Computed values

Crystal & Symmetry & Case & Theory & Remark & Result \\
\hline
single Ga-for-Si substitution in the terminating Co/Si plane of CoSi$_{2}$(110) & - & - & rev-vdW-DF2 & - & vertical offset of Ga above the highest atoms of the clean substrate 0.14 Å; deviation of the gallium atom from the regular lattice position 0.19 Å; d$_{min}$(Ga–Co) 2.41 Å; d$_{min}$(Ga–Si) 2.72 Å; Bader charge on Ga 0.32 e; max. host atom displacement 0.13 Å \\
hydroxylated (111)-oriented slab of bixbyite In$_{2}$O$_{3}$ with 3.4 bridged OH groups per nm² & - & surface In atom (bonded to 5 O; 1.4 Å below the adsorbate-free surface's top heavy atom) beside the adsorbed product of the step O-InMe2* + O3 → O-InMe(CH2-OOOH)* (earlier: InMe3 binds at O-H and loses Me as CH4), coverage 0.56 per nm² & PBEsol ΔSCF on r²SCAN+rVV10 geometries & its lab check passed, but had no case like this; the product may have lower forms & In 3d5/2 BE shift from the substrate signal 0.37 eV \\
a-InGaZnO (In:Ga:Zn = 1:3:6) & - & Zn atom (with a share of the trapped electrons; neighbours O at 1.93, 2.02 and 2.12 Å; nearest metal Zn at 2.51 Å; 2.54 Å from the defect) at interstitial H (charge -1; as a hydroxyl; nearest metals Zn at 2.5 Å, Ga at 2.5 Å, Zn at 2.5 Å, Ga at 2.7 Å and Zn at 3.0 Å) & DFT (r2SCAN) & a learned potential made the glass; metals trap two of the electrons, and in HSE06 such forms are almost never as stable as charge +1; includes a lasting rearrangement of the glass & change in s-orbital occupation in the atomic sphere relative to the same atom in the defect-free structure 0.09 \\
initially clean Mo(110) surface with S at a coverage of 1.2 × 10¹⁴ cm⁻² & - & recoil ejection of S from the surface, kick along the outward normal to the S atom, which has 4 S-Mo bonds to the surface and is outermost, 0.84 nm² cell at 0 K & DFT (r2SCAN) & this method missed its lab check on differences between elements' cohesive energies & unrelaxed removal energy of neutral S (all atoms fixed) 6.33 eV \\
silanol-terminated SiO$_{2}$ (α-cristobalite, (101) face) with 4.9 single ≡Si–OH sites per nm² & - & O atom (in CH5O3Si; bonded to H and O; accepting an H bond from O, donating an H bond to O) of the adsorbed product of the step O-SiH2Me* + O3 → O-SiHMe(OOOH)* (earlier: SiH3Me binds at O-H and loses H as H2), coverage 0.61 per nm² & r²SCAN on r²SCAN+rVV10 geometries & the product may have lower forms & O Bader charge (ground state) -0.63 e \\
cubic AsIn & F$\bar{4}$3m & in biaxial tension in (110), equal strains in the plane, free along its normal & DFT (r2SCAN) & - & change in volume when biaxially strained by 12% 19.2 %; change in volume when biaxially strained by 14% 22.9 %; change in volume when biaxially strained by 16% 26.8 %; change in volume when biaxially strained by 18% 30.6 %; change in volume when biaxially strained by 20% 34.4 %; change in volume when biaxially strained by 22% 38.3 % \\
beta-Ga2O3 & C2/m & Mg on Ga's site next to interstitial Ga, charge +1, spin 1/2, on the Ga site with 6 O at a mean 2.00 Å, about C1 symmetry & hybrid DFT (HSE06) & this charge is never the stable one & sum of Ga atomic spin populations 0.51 electrons; sum of Mg atomic spin populations 0.00 electrons; sum of O atomic spin populations 0.49 electrons \\
ferroelectric orthorhombic (Pca2_1) Hf$_{0.5}$Zr$_{0.5}$O$_{2}$(111) sandwiched between short-circuited Pt(111) electrodes & - & 6 cation planes thick, ordered alloy, fcc Pt strained to fit the film, abrupt single-domain model, polarization counted from cubic fluorite, with Ta in place of all the outermost cations and 1/2 O added for each outermost cation at its top interface, polarized toward the top interface & r²SCAN+rVV10 & not checked against measurements; an electrode reconstructed & out-of-plane polarization P$_{z}$ of the film's central structure, evaluated at zero field with cubic fluorite as the reference 25.7 μC/cm²; electric flux density D at mid-thickness of the film 24.8 μC/cm²; out-of-plane strain at the film center relative to bulk with the same in-plane lattice parameters 0.3 % \\